the gas-phase protolysis Hf(N(CH3)2)4 + CH3CH(CH3)OH → Hf(CH3CH(CH3)O)(N(CH3)2)3 + HN(CH3)2 / ωB97X-D3(BJ) / reaction entropy at 298 K and 1 bar -2.4 J/(mol K) / zero-point contribution to the reaction enthalpy 4.1 kJ/mol
exchange reaction PtH(CH3)(CO)2(g) + AlH3(g) → PtH2(CO)2(g) + AlH2(CH3)(g) / ωB97X-D3(BJ) / reaction entropy at 298 K and 1 bar 20.4 J/(mol K) / zero-point contribution to the reaction enthalpy 0.6 kJ/mol